Simulation summary

PBE+D4 predicts that CuInTe2 (C2/m) (+1% biaxial strain in the (100) plane) has a density of electronic states g(E) within roughly 0.2 eV on either side of the Fermi level of 0.638 states/eV per atom, an avg. Fermi velocity vF of 5.988 10⁵ m/s, an energy relative to the unstrained structure of 1.260 meV atom⁻¹ and an average in-plane stress (tensile positive) of 0.806 GPa.

DFT-PBEsol predicts that a 2D slab of Sb2SeTe2 (+1.2% biaxial strain in its plane) has a softest optical mode frequency at q = 0 (negative if unstable) of 49.71 cm^-1.

DFT-PBEsol gives Hf2GeSiO8 (P-4m2, No. 115) an effective mass of electrons of 0.71 m0.

DFT-r2SCAN predicts that Cd4Hg2SSe5 (P3m1) (+0.5% uniaxial strain along [0001]) has an energy relative to the unstrained structure of 0.111 meV atom⁻¹ and a tension-positive uniaxial stress of 0.296 GPa.